Computed values

r2SCAN+rVV10 run on F migration in bulk Rh (remark: the same calculation in r2SCAN missed its lab check) finished: energy of the substitutional F above the most stable state of F there = 0.00 eV, energy of the pair of substitutional F and a vacancy on Rh sites above the most stable state of F there = 0.87 eV, energy of the interstitial F above the most stable state of F there = 1.47 eV